DFT results

An O atom (bonded to 3 In and 1 Zn; 3.23 Å from the defect) at an O vacancy (charge +2; the missing O was bonded to 1 In and 3 Zn; nearest metals Zn at 1.8 Å, Zn at 2.0 Å, In at 2.7 Å, Zn at 2.7 Å and In at 3.3 Å) in amorphous In-Zn oxide (In:Zn = 2:1) was studied in DFT-r2SCAN (remark: such values missed their lab check; a learned potential made the glass), where its ¹⁷O quadrupolar coupling constant C_Q equals -2.88 MHz and its EFG tensor asymmetry equals 0.35.

An O atom (bonded to 4 Zn; 3.49 Å from the defect) at an O vacancy (charge 0; the missing O was bonded to 1 In and 3 Zn; nearest metals Zn at 1.5 Å, Zn at 2.0 Å, Zn at 2.4 Å, In at 2.5 Å and Zn at 3.1 Å) in a-In-Zn-O (cation ratio In:Zn = 1:5) was studied in HSE06 on r²SCAN geometries (remark: such values missed their lab check; a learned potential made the glass), where its ¹⁷O quadrupolar coupling constant C_Q equals -2.28 MHz.

An O atom (bonded to 3 In and 1 Zn; 2.93 Å from the defect) at an O vacancy holding two H (charge +2; as one H on metal and a hydroxyl; the missing O was bonded to 3 In; nearest metals In at 2.0 Å, In at 2.3 Å, In at 2.7 Å, Zn at 2.8 Å and In at 3.5 Å) in amorphous In-Zn oxide (In:Zn = 5:1) was studied in LAK on r²SCAN geometries (remark: such values missed their lab check; a learned potential made the glass), where its ¹⁷O quadrupolar coupling constant C_Q equals 1.05 MHz.

An O atom (bonded to 2 Ga and 1 Zn at 1.80 to 1.94 Å) in amorphous In-Ga-Zn oxide (In:Ga:Zn = 1:2:1) (defect-free, quenched sample 5) was studied in LAK on r²SCAN geometries (remark: such values missed their lab check; a learned potential made the glass), where its ¹⁷O quadrupolar coupling constant C_Q equals 4.57 MHz.

An O atom (bonded to 2 In and 1 Ga; 3.87 Å from the defect) at interstitial H (charge +1; as a hydroxyl; nearest metals Ga at 2.2 Å, Ga at 2.4 Å, Ga at 2.7 Å, Ga at 2.7 Å and Ga at 2.8 Å) in amorphous In-Ga oxide (In:Ga = 1:2) was studied in DFT-r2SCAN (remark: such values missed their lab check; a learned potential made the glass; includes a lasting rearrangement of the glass), where its ¹⁷O quadrupolar coupling constant C_Q equals 3.62 MHz and its EFG tensor asymmetry equals 0.21.

Within r²SCAN with semicore states, an O atom (bonded to 1 Ga and 3 Zn at 1.86 to 2.30 Å) in a-Ga-Zn-O (cation ratio Ga:Zn = 1:5) (defect-free, quenched sample 7) (remark: such values missed their lab check; a learned potential made the glass) is found to have a ¹⁷O quadrupolar coupling constant C_Q of -2.99 MHz.

An O atom (bonded to 1 Ga and 2 Zn; 3.83 Å from the defect) at an O vacancy (charge 0; the missing O was bonded to 1 Ga and 2 Zn; nearest metals Ga at 1.4 Å, Zn at 1.5 Å, Zn at 1.8 Å, Ga at 3.3 Å and Ga at 3.4 Å) in amorphous Ga-Zn oxide (Ga:Zn = 1:1) was studied in HSE06 on r²SCAN geometries (remark: such values missed their lab check; a learned potential made the glass), where its ¹⁷O quadrupolar coupling constant C_Q equals 4.36 MHz.

Within HSE06 on r²SCAN geometries, an O atom (bonded to 1 In and 2 Ga; 2.76 Å from the defect) at an O vacancy (charge +2; the missing O was bonded to 1 In and 2 Ga; nearest metals Ga at 2.1 Å, Ga at 2.4 Å, In at 2.5 Å, Ga at 3.6 Å and Ga at 3.6 Å) in a-In-Ga-O (cation ratio In:Ga = 1:5) (remark: such values missed their lab check; a learned potential made the glass; includes a lasting rearrangement of the glass) is found to have a ¹⁷O quadrupolar coupling constant C_Q of 5.64 MHz.

An O atom (bonded to 2 Ga and 2 Zn; 2.02 Å from the defect) at an O vacancy (charge +2; the missing O was bonded to 2 Ga and 2 Zn; nearest metals Ga at 1.9 Å, Zn at 2.4 Å, Ga at 2.4 Å, Zn at 2.5 Å and Zn at 3.6 Å) in amorphous indium gallium zinc oxide with an atomic ratio of In:Ga:Zn = 2:1:3 was studied in DFT-r2SCAN (remark: such values missed their lab check; a learned potential made the glass; includes a lasting rearrangement of the glass), where its ¹⁷O quadrupolar coupling constant C_Q equals -3.20 MHz and its EFG tensor asymmetry equals 0.79.

An O atom (bonded to 2 Ga and 2 Zn; 3.15 Å from the defect) at interstitial H (charge -1; as a hydroxyl; nearest metals In at 2.6 Å, Ga at 2.6 Å, In at 2.7 Å, Ga at 2.8 Å and In at 2.8 Å) in amorphous indium gallium zinc oxide with an atomic ratio of In:Ga:Zn = 2:3:1 was studied in DFT-r2SCAN (remark: such values missed their lab check; a learned potential made the glass; metals trap two of the electrons, and in HSE06 such forms are almost never as stable as charge +1; includes a lasting rearrangement of the glass), where its ¹⁷O quadrupolar coupling constant C_Q equals 3.35 MHz and its EFG tensor asymmetry equals 0.55.

An O atom (bonded to 2 In and 2 Zn; 3.05 Å from the defect) at interstitial H (charge -1; as a hydroxyl; nearest metals Zn at 2.4 Å, Zn at 2.5 Å, In at 2.9 Å, Zn at 3.0 Å and In at 3.1 Å) in amorphous In-Zn oxide (In:Zn = 1:2) was studied in LAK on r²SCAN geometries (remark: such values missed their lab check; a learned potential made the glass; it may ionize in a larger cell; metals trap two of the electrons, and in HSE06 such forms are almost never as stable as charge +1; includes a lasting rearrangement of the glass), where its ¹⁷O quadrupolar coupling constant C_Q equals -2.44 MHz.

An O atom (bonded to 4 Zn; 3.34 Å from the defect) at interstitial H (charge -1; as a hydroxyl; nearest metals Zn at 2.4 Å, Zn at 2.4 Å, Zn at 2.4 Å, Zn at 2.7 Å and Ga at 2.9 Å) in a-Ga-Zn-O (cation ratio Ga:Zn = 1:2) was studied in HSE06 on r²SCAN geometries (remark: such values missed their lab check; a learned potential made the glass; it may ionize in a larger cell; metals trap two of the electrons, and in HSE06 such forms are almost never as stable as charge +1; includes a lasting rearrangement of the glass), where its ¹⁷O quadrupolar coupling constant C_Q equals -1.22 MHz.

Within HSE06 on r²SCAN geometries, an O atom (neighbours Zn at 1.91 Å (which has 4 O), Zn at 1.93 Å (4 O), In at 2.08 Å (4 O); 2.58 Å from the defect) at an O vacancy holding two H (charge 0; as two H on metals; the missing O was bonded to 3 In and 1 Zn; nearest metals In at 1.7 Å, Zn at 2.3 Å, In at 2.4 Å, In at 2.7 Å and In at 3.6 Å) in amorphous In-Zn oxide (In:Zn = 1:3) (remark: such values missed their lab check; a learned potential made the glass; the sign means little, as η is near 1) is found to have a ¹⁷O quadrupolar coupling constant C_Q of 5.31 MHz and an EFG tensor asymmetry of 0.93.

Within HSE06 on r²SCAN geometries, an O atom (bonded to 1 In, 2 Ga and 1 Zn; 2.41 Å from the defect) at an O vacancy holding one H (charge +1; as H on metal; the missing O was bonded to 1 In, 1 Ga and 1 Zn; nearest metals Ga at 2.1 Å, Zn at 2.1 Å, In at 2.7 Å, Ga at 2.7 Å and Zn at 3.1 Å) in amorphous indium gallium zinc oxide with an atomic ratio of In:Ga:Zn = 1:4:1 (remark: such values missed their lab check; a learned potential made the glass) is found to have a ¹⁷O quadrupolar coupling constant C_Q of -1.60 MHz.

An O atom (bonded to 3 Ga at 1.84 to 2.00 Å) in am-Ga<sub>2</sub>O<sub>3</sub> (defect-free, quenched sample 7) was studied in LAK on r²SCAN geometries (remark: such values missed their lab check; a learned potential made the glass), where its ¹⁷O quadrupolar coupling constant C_Q equals 5.55 MHz.

Within LAK on r²SCAN geometries, an O atom (of a hydroxyl; neighbours Ga at 1.96 Å (which has 4 O), Ga at 2.04 Å (5 O); H at 0.966 Å; 0.97 Å from the defect) at interstitial H (charge -1; as a hydroxyl; nearest metals Ga at 2.5 Å, Zn at 2.5 Å, Ga at 2.6 Å, Ga at 2.7 Å and Ga at 2.9 Å) in a-Ga-Zn-O (cation ratio Ga:Zn = 5:1) (remark: such values missed their lab check; a learned potential made the glass; metals trap two of the electrons) is found to have a ¹⁷O quadrupolar coupling constant C_Q of -6.61 MHz and an EFG tensor asymmetry of 0.74.

An O atom (bonded to 3 In and 1 Ga at 2.09 to 2.51 Å) in amorphous In-Ga oxide (In:Ga = 1:1) (defect-free, quenched sample 8) was studied in r²SCAN with semicore states (remark: such values missed their lab check; a learned potential made the glass), where its ¹⁷O quadrupolar coupling constant C_Q equals -3.61 MHz.

Within HSE06 on r²SCAN geometries, an O atom (bonded to 4 In; 3.08 Å from the defect) at interstitial H (charge -1; as H on metal; nearest metals In at 1.8 Å, In at 2.6 Å, In at 2.9 Å, In at 3.0 Å and In at 3.1 Å) in amorphous In-Ga-Zn oxide (In:Ga:Zn = 10:1:1) (remark: such values missed their lab check; a learned potential made the glass; the structure isn't a minimum in HSE06; usually not the lowest form at this charge) is found to have a ¹⁷O quadrupolar coupling constant C_Q of -2.84 MHz.

Within LAK on r²SCAN geometries, an O atom (bonded to 2 In and 1 Zn; 3.65 Å from the defect) at an O vacancy holding one H (charge +1; as H on metal; the missing O was bonded to 3 In and 1 Zn; nearest metals Zn at 2.0 Å, In at 2.3 Å, In at 2.4 Å, In at 2.8 Å and In at 2.8 Å) in amorphous indium gallium zinc oxide with an atomic ratio of In:Ga:Zn = 5:1:6 (remark: such values missed their lab check; a learned potential made the glass) is found to have a ¹⁷O quadrupolar coupling constant C_Q of 3.70 MHz.

Within HSE06 on r²SCAN geometries, an O atom (bonded to 3 In and 1 Ga; 3.49 Å from the defect) at interstitial H (charge -1; as H on metal; nearest metals In at 1.8 Å, In at 1.8 Å, Ga at 3.0 Å, Ga at 3.1 Å and In at 3.3 Å) in a-In-Ga-O (cation ratio In:Ga = 2:1) (remark: such values missed their lab check; a learned potential made the glass; usually not the lowest form at this charge) is found to have a ¹⁷O quadrupolar coupling constant C_Q of 2.51 MHz.

Within HSE06 on r²SCAN geometries, an O atom (bonded to 2 Ga and 1 Zn; 2.66 Å from the defect) at interstitial H (charge -1; as H on metal; nearest metals Zn at 1.6 Å, Ga at 1.8 Å, Ga at 2.9 Å, Zn at 3.1 Å and Zn at 3.2 Å) in a-Ga-Zn-O (cation ratio Ga:Zn = 2:1) (remark: such values missed their lab check; a learned potential made the glass; usually not the lowest form at this charge) is found to have a ¹⁷O quadrupolar coupling constant C_Q of 5.32 MHz.

Within r²SCAN with semicore states, an O atom (bonded to 2 In and 2 Zn at 1.99 to 2.21 Å) in amorphous In-Ga-Zn oxide (In:Ga:Zn = 2:1:2) (defect-free, quenched sample 5) (remark: such values missed their lab check; a learned potential made the glass) is found to have a ¹⁷O quadrupolar coupling constant C_Q of 2.33 MHz.

An O atom (bonded to 3 In and 1 Zn; 3.49 Å from the defect) at an O vacancy with one H 4.6 Å away (charge -1; as H on metal; the missing O was bonded to 3 In and 1 Zn; the metals nearest to the vacant site are In at 1.7 Å, In at 2.3 Å, In at 2.5 Å, In at 2.5 Å and Zn at 3.5 Å) in a-In-Zn-O (cation ratio In:Zn = 1:1) was studied in LAK on r²SCAN geometries (remark: such values missed their lab check; a learned potential made the glass; it may ionize in a larger cell; metals trap two of the electrons, and in HSE06 such forms are almost never as stable as charge +1), where its ¹⁷O quadrupolar coupling constant C_Q equals -2.36 MHz.

Within HSE06 on r²SCAN geometries, an O atom (bonded to 2 In and 2 Zn; 3.30 Å from the defect) at interstitial H (charge -1; as a hydroxyl; nearest metals In at 2.6 Å, Zn at 2.6 Å, In at 2.7 Å, Ga at 2.8 Å and Ga at 3.0 Å) in amorphous indium gallium zinc oxide with an atomic ratio of In:Ga:Zn = 3:2:1 (remark: such values missed their lab check; a learned potential made the glass; it may ionize in a larger cell; metals trap two of the electrons, and in HSE06 such forms are almost never as stable as charge +1) is found to have a ¹⁷O quadrupolar coupling constant C_Q of 3.21 MHz.

Within DFT-r2SCAN, an O atom (neighbours Ga at 1.85 Å (which has 2 O), Ga at 1.92 Å (5 O), In at 2.16 Å (6 O); 2.54 Å from the defect) at an O vacancy with one H 2.7 Å away (charge -1; as H on metal; the missing O was bonded to 1 In, 1 Ga and 1 Zn; the metals nearest to the vacant site are In at 1.3 Å, Ga at 1.6 Å, Zn at 2.7 Å, In at 3.1 Å and Ga at 3.4 Å) in amorphous InGaZnO4 (cooled at 270 K/ps) (remark: such values missed their lab check; a learned potential made the glass; metals trap two of the electrons, and in HSE06 such forms are almost never as stable as charge +1; the sign means little, as η is near 1) is found to have a ¹⁷O quadrupolar coupling constant C_Q of 4.34 MHz and an EFG tensor asymmetry of 0.91.

Within DFT-r2SCAN, an O atom (of a hydroxyl; neighbours Ga at 2.07 Å (which has 5 O), In at 2.12 Å (4 O); H at 0.979 Å; 0.98 Å from the defect) at interstitial H (charge +1; as a hydroxyl; nearest metals Ga at 2.5 Å, In at 2.6 Å, In at 2.7 Å, Ga at 2.9 Å and Zn at 3.0 Å) in amorphous In-Ga-Zn oxide (In:Ga:Zn = 1:1:2) (remark: such values missed their lab check; a learned potential made the glass; the sign means little, as η is near 1) is found to have a ¹⁷O quadrupolar coupling constant C_Q of -5.80 MHz and an EFG tensor asymmetry of 0.92.

Within LAK on r²SCAN geometries, an O atom (of a hydroxyl; neighbours In at 2.20 Å (which has 6 O), In at 2.26 Å (3 O), In at 2.44 Å (6 O); H at 0.973 Å; 0.97 Å from the defect) at interstitial H (charge -1; as a hydroxyl; nearest metals In at 2.6 Å, In at 2.7 Å, In at 2.8 Å, In at 3.5 Å and In at 3.6 Å) in am-In<sub>2</sub>O<sub>3</sub> (remark: such values missed their lab check; a learned potential made the glass; the structure isn't a minimum in HSE06; it may ionize in a larger cell; metals trap two of the electrons, and in HSE06 such forms are almost never as stable as charge +1; includes a lasting rearrangement of the glass) is found to have a ¹⁷O quadrupolar coupling constant C_Q of -6.26 MHz and an EFG tensor asymmetry of 0.34.